Computed values

Calculations on hcp-Ru STGB (11-23)[1-100] with O solute (substitutional at a Ru site 0.4 Å from the GB plane, one solute per 0.83 nm²) with r2SCAN meta-GGA (remark: this method missed its lab check) yield a segregation energy from interstitial solution in bulk ruthenium (negative when the solute is bound) of -1.53 eV.